Within HSE, a vacancy–Si defect pair (VO–SiLa) in A-La2O3 (charge +2, spin 1/2, on the O site with 6 La at a mean 2.73 Å, about Cs symmetry, nucleus: La with 7 O at 2.35 to 2.85 Å, 3.81 Å from the atom with the most spin, mean of 2 alike) (remark: the isotropic part lacks core polarization) is found to have a ¹³⁹La Fermi contact hyperfine coupling of 14.7 MHz and a lanthanum-139 axial hyperfine parameter b (with A∥ = a + 2b) of 0.22 MHz.